When the (110) surface plane of barium silver indium phosphide (BaAgInP2) (#12) (8.1 Å film) is calculated with HSE12 (remark: doubtful: it includes the strain energy of another functional's geometry), the γ_surf is 0.53 J/m2.

When LaHf2Ir2 (I4/mmm) is calculated with PBEsol, the bulk modulus B is 142 GPa.